(100)-oriented HfZrO₄ surface in I4̄m2, thickness t = 6.0 Å
functional: DFT (PBE)
E_vac − E_VBM: 6.45 eV

Hf2GeSiO8 in I-4, N substituting for O (next to 1 Ge), 12.5% N
functional: DFT (PBEsol)
total magnetic moment per cell: 1 Bohr magnetons
largest local magnetic moment (spin contribution): 0.277 Bohr magnetons

(001)-oriented Co₂Cu surface in P2/m, thickness t = 18.5 Å
functional: DFT (PBE)
avg. NN distance rNN: 2.452 Å
z_max − z_min of the slab's atomic positions: 16.55 Å
min. internuclear distance: 2.377 Å

(110)-oriented sphalerite ZnSe surface, thickness t = 6.0 Å
functional: r2SCAN meta-GGA
surface formation energy: 0.46 J m-2
experiment: surface energy = 0.6 J/m² ((110) face, fracture energy, fracture experiments)

(010)-oriented Ta₂WMo surface in Immm, thickness t = 6.9 Å
functional: DFT (PBEsol)
density of electronic states g(E) within roughly 0.2 eV on either side of the Fermi level: 0.906 states/eV per atom

beta-SrSi₂ in I4₁/amd, La_Sr, 1 out of 10
functional: r2SCAN meta-GGA
density of electronic states g(E) within roughly 0.4 eV on either side of the Fermi level: 0.266 states/eV per atom

MoCo₂B₄, (001) film, around 12 angstroms thick, outermost cobalt swapped out for nickel
functional: DFT (PBEsol)
avg. NN distance rNN: 1.920 Å
height difference Δz between the highest and lowest atoms: 10.64 Å
dNN between a substituted site and the rest of the film: 1.987 Å

galena (PbS)
functional: r2SCAN+rVV10
calculated band gap: 0.59 eV
experiment: band gap = 0.42 eV (NaCl type, 300 K, direct)

TiSnSe₄ in C2/m, sheet, 2-layer
functional: DFT-LDA
vacuum work function: 5.93 eV

ZnO, (10-10) film, around 11 angstroms thick, outermost zinc swapped out for magnesium
functional: WC
E_vac − E_VBM: 5.17 eV

WMoO₆ in Pmc2₁
functional: PBE0@PBE
calculated band gap: 3.63 eV

CuPt-ordered GaAlAs2 in R3m, (11-20) surface, 10.0 Å film
functional: DFT-LDA
avg. NN distance rNN: 2.425 Å
z_max − z_min of the slab's atomic positions: 8.428 Å
min. internuclear distance: 2.404 Å

NbPS in Immm, neutral S_Nb, calculated in a cell of 30 atoms
functional: DFT (PBE)
density of electronic states g(E) within roughly 0.4 eV on either side of the Fermi level: 0.391 states/eV per atom

TiVO4 in I-4m2, (100) surface, 7.5 Å film
functional: DFT (PBEsol)
vacuum work function: 4.66 eV

(110)-oriented IrCoAl₂ surface in Fm3̄m, thickness t = 16.5 Å
functional: DFT (PBEsol)
density of electronic states g(E) within roughly 0.2 eV on either side of the Fermi level: 0.368 states/eV per atom

GeSnO₄ in Pmn2₁, neutral V_O (next to 3 Ge), 24-atom supercell, elemental reference states
functional: DFT (PBEsol)
E_form: 4.54 eV